Calculated properties

Q: What does a mean-field microkinetic model on r2SCAN+rVV10//rev-vdW-DF2 (worse than guessing on published processes) give for thermal ALD of Ir on Ir(111) using Ir(CH2CHCH2)(CO)3 and O2 (doses: 10 Pa for 2 s then 100 Pa for 10 s, with 5 s purges) (remark: this model missed its lab check; the model has no sink for the precursor's carbon, so any that stays limits growth; self-limited growth; growth that counts as self-limited may still rise with the dose)?
A: The net Ir loading per cycle at T = 300 °C is 12 atoms/nm².